Computed values

We ran r2SCAN+rVV10 on the etch step F2(g) → 2 F (together on the site's own Ge), with the surface's Ge-Ge (the named bond) and Ge-F parted, and Ge-F formed (the first reaction of F2 near the Ge-Ge back bond of (*Ge)(*GeH)2GeF) on Ge(110) with a single hydrogen atom chemisorbed on each first-layer germanium atom (1.36 nm² surface cell) (remark: its k-points omit Γ, so the gap may be too wide) and found that its highest occupied level of the slab (before the step, relative to vacuum) is -5.18 eV and its lowest unoccupied level of the slab (before the step, relative to vacuum) is -3.05 eV. When the reaction N-H* + GaMe3 → N-GaMe2* + CH4 (first ligand exchange) on SiO2(101) (α-cristobalite, 4.9 NH2/nm²) (1.63 nm² supercell) is calculated with r2SCAN+rVV10 (remark: the surface is metastable, as it has a lower form), the highest occupied level of the slab (after the step, with any gaseous product gone, relative to vacuum) is -5.91 eV, the lowest unoccupied level of the slab (after the step, with any gaseous product gone, relative to vacuum) is -0.68 eV and the change in the cell's outward dipole (after the step, with any gaseous product gone, from the surface before the step) is -0.11 e Å. When the etch step *Ga + *NH + HF(g) + H2O(g) → *Ga-F + *NH-H + H2O(g) (HF splitting its H-F bond over Ga and NH, with H2O as the proton's relay) on GaN(10-10) surface with one terminal Ga-F bond per top-layer Ga and one terminal N-H bond per top-layer N (0.99 nm² surface cell) is calculated with r2SCAN+rVV10 (remark: the product has a lower form), the highest occupied level of the slab (after the step, with any gaseous product gone, relative to vacuum) is -8.35 eV, the lowest unoccupied level of the slab (after the step, with any gaseous product gone, relative to vacuum) is -5.45 eV and the change in the cell's outward dipole (after the step, with any gaseous product gone, from the surface before the step) is -0.14 e Å. When the reaction O-AlMeCl* + H2O2 → O-AlCl(OMe)* + H2O (oxidant's insertion; following O-H* + AlMe2Cl → O-AlMeCl* + CH4; the grafted Al is bonded to one O and two OH of the surface) on hydroxylated α-Al2O3(0001), with 15.3 bridging OH per nm² (1.37 nm² supercell) is calculated with r2SCAN+rVV10, the highest occupied level of the slab (before the step, relative to vacuum) is -6.27 eV, the lowest unoccupied level of the slab (before the step, relative to vacuum) is -1.31 eV, the highest occupied level of the slab (after the step, with any gaseous product gone, relative to vacuum) is -6.29 eV and the lowest unoccupied level of the slab (after the step, with any gaseous product gone, relative to vacuum) is -1.14 eV. When the etch step (*Si)(*SiF)2SiF + Cl(g) → (*Si)(*SiF)SiClF + *SiF• (Cl• breaking the Si-Si chain bond) on Si(110) with a single fluorine atom chemisorbed on each first-layer silicon atom (1.25 nm² surface cell) is calculated with r2SCAN+rVV10 (remark: its k-points omit Γ, so the gap may be too wide), the highest occupied level of the slab (before the step, relative to vacuum) is -7.01 eV and the lowest unoccupied level of the slab (before the step, relative to vacuum) is -5.02 eV. When the reaction In(CH3)2* + H* → InCH3* + CH4(g) (elimination from an adsorbed fragment; the group's CH3 leaves with the other site's H) at two bonded surface atoms (Al-H and N-In(CH3)2) on (10-10) surface of AlN, otherwise clean (1.23 nm² supercell) is calculated with r2SCAN+rVV10 (remark: its k-points omit Γ, so the gap may be too wide; the surface rearranged as it relaxed), the highest occupied level of the slab (before the step, relative to vacuum) is -5.80 eV and the lowest unoccupied level of the slab (before the step, relative to vacuum) is -2.47 eV. We ran r2SCAN+rVV10 on the etch step H(g) → H (on the site's neighbour Ge), with the surface's Ge-Ge parted (the first reaction of H• near the Ge-Ge back bond of (*Ge)(*Si)GeH2; once the site has reacted with 1 H2) on Si0.5Ge0.5(100)-(2×1), with one H on each dimer atom (near the site: one Ge that starts bonded to Si at 2.39, Ge at 2.43, Ge at 2.44 and Ge at 2.45 Å, 1.22 nm² cell) (remark: its k-points omit Γ, so the gap may be too wide; one random arrangement of the alloy) and found that its highest occupied level of the slab (before the step, relative to vacuum) is -5.07 eV and its lowest unoccupied level of the slab (before the step, relative to vacuum) is -3.31 eV. We ran r2SCAN+rVV10 on the reaction AlMe2(OiPr) → AlMe(OiPr)* + Me* (dissociative adsorption) on bare (-111) surface of monoclinic HfO2 (1.31 nm² supercell) and found that its highest occupied level of the slab (before the step, relative to vacuum) is -6.86 eV, its lowest unoccupied level of the slab (before the step, relative to vacuum) is -2.34 eV and its change in the cell's outward dipole (at the transition state, from the surface before the step) is 0.15 e Å.